Calculated properties

Within r2SCAN meta-GGA, the Lomer dislocation in gallium(III) phosphide (space group F-43m, no. 216) (Burgers vector 1/2⟨110⟩, line along ⟨110⟩, glide plane (001), core structure: 5/7 ring, dipole array with cores 19 Å apart) (remark: not checked against measurements; the crystal between the cell's cores is strongly sheared) is found to have a smallest Ga-P bond distance at the Ga core of 2.27 Å, a maximum Ga–P bond length at the Ga core of 2.62 Å and a Ga–Ga bond distance in the Ga core of 2.42 Å.